Q: What does ωB97M-V//ωB97X-D3(BJ) give for gaseous GaH3(NH3) (name: amminetrihydridogallium) (remark: the ion is at best metastable)?
A: The Ga 4p share of the extra electron's orbital in the fragmented anion is 80 %, the Ga 4s share of the extra electron's orbital in the fragmented anion is 10 %, the H 1s share of the extra electron's orbital in the fragmented anion is 7 % and the root-mean-square radius of the extra electron's orbital in the fragmented anion is 2.1 Å.